DFT results

* 3C-SiC (No. 216), Fe replacing Si (FeSi), q = +2, 2S = 2, no scattering by free electrons or holes: HSE06 (partly with r²SCAN force constants) + T-matrix and Boltzmann transport (remark: the same calculation in r2SCAN missed its lab check on dopants that give free carriers; the defect's scattering is probably a little low; leaves out scattering by the defect's spin or reorientation; may not be converged in the phonon mesh; from a small supercell, whose images affect the defect strongly) critical defect concentration for a 10% drop in κL at 300 K 4.5e+18 cm⁻³, critical defect concentration for a 50% drop in κL at 300 K 8.4e+19 cm⁻³
* second intermediate in the NH2O⁻-mediated aqueous cleavage of the Si-Si bond of the silicon model cluster Si(SiH3)3-SiH3, 3 further explicit waters, etchant at 1 mol/L, associative path; at this point: with the bond broken and a new group on the center: B3LYP-D4/C-PCM silicon–silicon separation along the bond to the leaving group 3.820 Å, d(Si–O) of the new bond 1.717 Å, angle between the newly bound group and the leaving group at the reaction center 178 °
* ScF3(100) surface at its five-coordinated site, reaction Sc(dmae)* + F* + Hdmae(g) → Sc(dmae)2* + HF(g) (dmae = 2-dimethylaminoethoxide) at a top Sc atom (originally bonded to 5 F), lateral cell area of 1.62 nm²: r²SCAN+rVV10 (remark: not checked against measurements; a state may be metastable; includes a rearrangement of the surface) reaction energy of the ligand uptake step -0.41 eV
* adsorbate-free Ag(111) surface, ordered monolayer of the alkyne C10H18 (R-C≡CH → RCC* + ½ H2, R = octyl), 4.63 × 10¹⁴ molecules/cm², 1 per cell: r²SCAN+rVV10 on rev-vdW-DF2 geometries (remark: this kind of calculation missed its lab check; such changes were mostly too negative) work function shift relative to the uncoated surface -1.59 eV
* (001) surface of monoclinic HfO2, bare and reconstructed, recoil ejection of O from the surface, 12.32 eV primary knock-on atom O, 1.59 Å deeper than the outermost atom, 3 O–Hf bonds to the slab, directed along the normal toward vacuum, 1.06 nm² cell, 0 K, one simulation: r²SCAN molecular dynamics change in potential energy ΔU at t = 4.47 fs 0.86 eV, change in potential energy ΔU at t = 9.2 fs 2.42 eV, change in potential energy ΔU at t = 13.49 fs 4.18 eV, change in potential energy ΔU at t = 19.48 fs 6.39 eV, change in potential energy ΔU at t = 26.45 fs 7.60 eV, change in potential energy ΔU at t = 33.08 fs 8.41 eV
* rearranged form of amorphous SiO2 with F, one impact of a neutral 50 eV Ar atom, incident along the normal, on a line that passes 0.56 Å from F 1.4 Å below the top and 0.92 Å from Si 2.3 Å below the top, slab at 0 K, at the moment of the greatest force on the projectile: RPBE on r²SCAN geometries (remark: not checked against measurements; one trajectory, not a mean; a learned potential made the glass) system potential energy measured from that of the unperturbed target and the free projectile 16.11 eV
* the reaction AlI3* → AlI2* + I* on Al-terminated θ-CuAl2(001) precovered with 1.1 iPr-amd per nm², 1.83 nm² cell, iPr-amd: N,N'-diisopropylacetamidinate: r²SCAN+rVV10//rev-vdW-DF2 (remark: the same calculation in rev-vdW-DF2 missed its lab check on clean surfaces' barriers; the surface itself rearranges; the layer rearranges into a higher form than its reference, and a lower one may exist; the clean surface's value is doubtful; the clean surface's cell may differ in width) ΔΔE_TS (covered − clean, each vs. gas phase) -0.15 eV
* amorphous Ga-Zn oxide (Ga:Zn = 1:5), Ga atom (bonded to 4 O; 3.27 Å from the defect) at an O vacancy holding two H (charge 0; as two H on metals; the missing O was bonded to 1 Ga and 3 Zn; nearest metals Ga at 1.8 Å, Zn at 2.0 Å, Zn at 2.7 Å, Zn at 2.8 Å and Zn at 3.1 Å): LAK on r²SCAN geometries (remark: such values missed their lab check; a learned potential made the glass) C_Q (e²qQ/h) of ⁷¹Ga -17.6 MHz
* non-crystalline Al2O3 layer over a non-crystalline SiO2 underlayer, O atom (bonded to 1 Si at 1.60 Å and 1 Al at 1.74 Å with an angle of 134°; 2.5 Å from the defect's centre; 1.2 Å into the amorphous SiO2 from the interface) at an O vacancy with added H (charge +1; 1.1 Å into the amorphous Al2O3 from the interface) in a stack: PBEsol ΔSCF on HSE06 geometries (remark: atoms' shifts narrowly missed their lab check; one small model of the interface; includes this model's interface dipole) O 1s core-level shift with respect to the mean binding energy in the interior of a-Al2O3 without the defect -0.05 eV, O 1s binding energy shift due to initial-state effects, relative to the line averaged over the interior of the amorphous Al2O3 before the defect is introduced -0.22 eV, final-state shift ΔEFS(O 1s) vs. the mean line inside a-Al2O3 without the defect 0.17 eV
* [Hf(OH)4(H2O)2](aq) + C4H7NO4(aq) = [Hf(C4H5NO4)(OH)2(H2O)3](aq) + H2O, ligand, in any protonation state: iminodiacetate: ωB97M-V/SMD//B3LYP-D4 with 12 explicit outer waters (remark: not checked against measurements, and ωB97M-V/SMD's mean absolute error on binding constants is 2.5 log units) log10(Keq) at T = 25 °C 11.9, standard Gibbs free energy of reaction at 25 °C -68.1 kJ mol⁻¹
* free-standing HfO2 slab (parent phase: antipolar orthorhombic Pbca, orientation: (001), cation layers: 6), orientation indexed to a 10.0 × 5.2 × 5.0 Å cell, clean slab, 1 substitutional Al at Hf sites with 1 interstitial H in each 52 Å² lateral cell, dopants one cation layer below the surface: r²SCAN+rVV10 (remark: not checked against measurements; includes a lasting rearrangement of the host; includes a move of the H to the surface) mean change on doping in the bond vectors of cation layer 1, counted from the face near the dopants 0.52 Å, mean change on doping in the bond vectors of cation layer 2, counted from the face near the dopants 0.33 Å, mean change on doping in the bond vectors of cation layer 3, counted from the face near the dopants 0.07 Å, mean change on doping in the bond vectors of cation layer 4, counted from the face near the dopants 0.03 Å, mean change on doping in the bond vectors of cation layer 5, counted from the face near the dopants 0.01 Å, mean change on doping in the bond vectors of cation layer 6, counted from the face near the dopants 0.01 Å
* aqueous cleavage of the Ge-O bond of GeH2(GeH3)-OH (a cluster model of germanium) by HF with H3O⁺, extra explicit H2O: 3, etchant: 1 mol/L, preassociated, mechanism: associative: ωB97M-V/C-PCM//B3LYP-D4 (remark: this method missed its lab check) free energy of the pre-reaction complex with respect to the isolated reactants at 25 °C 7.8 kJ mol⁻¹, Gibbs free energy change from the separated reactants to the product complex at 25 °C 7.0 kJ mol⁻¹
* amorphous SnO2, reaction Sn-O + H2 → Sn-H + H-O of one molecule with one Sn-O bond, at one typical bond: r²SCAN+rVV10 (remark: barely checked against measurements; a learned potential made the glass; probably about 0.2 eV too low, to judge by coupled cluster on molecules; the search is unsure in glasses with a metal; reducing the cations instead may be far more favourable; many such bonds gave no path; the attacked bond doesn't fully break) transition-state energy relative to the gas-phase molecule and pristine glass 2.10 eV
* clean Si0.5Ge0.5(100)-p(2×2) with buckled dimers, C atom (in C2H5; bonded to 3 H and C) of reacted ZnEt2 (split into C2H5Zn (on Ge) and C2H5 (on Si)), surface coverage 0.82 nm⁻²: PBEsol ΔSCF on r²SCAN+rVV10 geometries (remark: not checked against measurements; one random arrangement of the alloy; other products may be lower) C 1s binding energy shift vs. C bonded to 3 H and C in gas-phase DEZ -1.06 eV
* Si2H6* ⟶ SiH3SiH2* + H* on a 5.1 nm⁻² F-precovered, Si-terminated PtSi(011) surface (b < a < c), simulation cell of 1.58 nm² in the surface plane: r²SCAN+rVV10//rev-vdW-DF2 (remark: the same calculation in rev-vdW-DF2 missed its lab check on clean surfaces' barriers; it binds differently on the clean surface) ΔΔE_TS (covered − clean, each vs. gas phase) 0.08 eV
* aqueous cleavage of the Si-O bond of SiH(SiH3)2-OH (a cluster model of silicon) by F⁻, 1 M etchant, 3 more waters treated explicitly, associative channel: ωB97M-V/SMD//B3LYP-D4 (remark: this method missed its lab check; rough, as its top isn't a saddle) log10(k_Eyring/s⁻¹) per bond at 25 °C with 1 mol/L etchant -2.5, log k2 (Eyring, per bond, k2 in M⁻¹ s⁻¹, 25 °C, infinite dilution) -2.5